cubic Hf3N4, (110)-plane biaxial strain: +3%, cell clamped out of plane
functional: PBEsol
energy relative to the unstrained cell: 29.72 meV/atom
mean in-plane stress, positive in tension: 13.07 GPa

MoPd4 (No. 87), (001)-plane biaxial strain: +3%, cell clamped out of plane
functional: MACE-MPA-0 (machine-learned potential)
energy relative to the unstrained cell: 31.13 meV/atom
mean in-plane stress, positive in tension: 9.972 GPa

W3Au (No. 223), +0.8% [111] uniaxial strain
functional: SevenNet-l3i5 (machine-learned potential)
energy relative to the unstrained cell: 0.316 meV/atom
uniaxial stress, positive in tension: 0.737 GPa

Pt2Si (No. 139), under biaxial strain of +3.6% in the (100) plane
functional: PET-OMat-S (machine-learned potential)
energy relative to the unstrained cell: 22.01 meV/atom
mean in-plane stress, positive in tension: 5.910 GPa

Y3Pd2In3 (P-62m), -1.6% biaxial strain in the (0001) plane
functional: HSEsol
remark: doubtful
energy relative to the unstrained cell: 4.823 meV/atom

ReO3-type WO3, under +4.5% shear between [110] and [001]
functional: PBEsol
energy relative to the unstrained cell: 5.930 meV/atom
shear stress: 3.147 GPa

MnCoNi2 (Pmmm), -1.5% biaxial strain in the (001) plane
functional: MEAM (force field)
energy relative to the unstrained cell: 5.187 meV/atom
mean in-plane stress, positive in tension: -4.938 GPa

CuCNS (P63mc), +1.12% shear strain between [0001] and [11-20]
functional: SevenNet-l3i5 (machine-learned potential)
energy relative to the unstrained cell: 0.047 meV/atom
shear stress: 0.078 GPa

Cd3Zn5S6Te2 (No. 156), under biaxial strain of -0.8% in the (0001) plane
functional: PBEsol
energy relative to the unstrained cell: 1.055 meV/atom
mean in-plane stress, positive in tension: -0.913 GPa

PtTl2F6 (P-3m1), -3% uniaxial strain along [1-100]
functional: PET-OMat-S (machine-learned potential)
energy relative to the unstrained cell: 0.965 meV/atom
uniaxial stress, positive in tension: -0.531 GPa

Ca2PbCl6 (P-31m), -0.75% biaxial strain in the (0001) plane
functional: rev-vdW-DF2
energy relative to the unstrained cell: 0.581 meV/atom
mean in-plane stress, positive in tension: -0.373 GPa

Ba3V2O8 (No. 166), (0001)-plane biaxial strain: +2%, cell clamped out of plane
functional: r2SCAN
remark: doubtful: two programs disagree under PBEsol
energy relative to the unstrained cell: 5.511 meV/atom

Ba2ZnF6 (No. 139), under biaxial strain of -2% in the (110) plane
functional: AM05
energy relative to the unstrained cell: 3.652 meV/atom
mean in-plane stress, positive in tension: -2.055 GPa

monoclinic Cu2GeS3 (Cc), +2.25% shear strain between [001] and [010]
functional: PBEsol
energy relative to the unstrained cell: 1.075 meV/atom
shear stress: 0.852 GPa

ZrTi5S8 (No. 65), +3% [001] uniaxial strain, lateral dimensions fixed
functional: MACE-MPA-0 (machine-learned potential)
energy relative to the unstrained cell: 5.820 meV/atom
uniaxial stress, positive in tension: 3.635 GPa

BaIrGeO6 (No. 149), under biaxial strain of +2% in the (0001) plane
functional: MACE-MPA-0 (machine-learned potential)
energy relative to the unstrained cell: 6.916 meV/atom
mean in-plane stress, positive in tension: 3.617 GPa

MnFe (No. 65), under biaxial strain of +2.4% in the (010) plane
functional: MEAM (force field)
energy relative to the unstrained cell: 4.001 meV/atom
mean in-plane stress, positive in tension: 1.828 GPa

ScZn3AlO6 (No. 160), under biaxial strain of -2.25% in the (11-20) plane
functional: SevenNet-0 (machine-learned potential)
energy relative to the unstrained cell: 8.329 meV/atom
mean in-plane stress, positive in tension: -5.025 GPa

ZnGeO3 ilmenite, under +1.5% shear between [0001] and [1-100]
functional: rigid-ion Morse (force field)
energy relative to the unstrained cell: 0.386 meV/atom
shear stress: 0.835 GPa

Na2H16SO12 (P-1), +0.75% biaxial strain in the (001) plane
functional: rVV10
energy relative to the unstrained cell: 0.156 meV/atom
mean in-plane stress, positive in tension: 0.398 GPa

In6AlSb7 (No. 160), +0.75% [1-100] uniaxial strain
functional: BEEF-vdW
energy relative to the unstrained cell: 0.306 meV/atom
uniaxial stress, positive in tension: 0.371 GPa

Zn3PrBi2 (No. 164), under biaxial strain of +2.4% in the (0001) plane
functional: PET-OMat-S (machine-learned potential)
energy relative to the unstrained cell: 4.677 meV/atom
mean in-plane stress, positive in tension: 1.212 GPa

SnMg2F6 (No. 189), +0.5% [0001] uniaxial strain
functional: PET-OMat-S (machine-learned potential)
energy relative to the unstrained cell: 0.086 meV/atom
uniaxial stress, positive in tension: 0.390 GPa

Ca2Nb2SnGe (No. 63), -1% [010] uniaxial strain
functional: SevenNet-l3i5 (machine-learned potential)
energy relative to the unstrained cell: 0.547 meV/atom
uniaxial stress, positive in tension: -0.755 GPa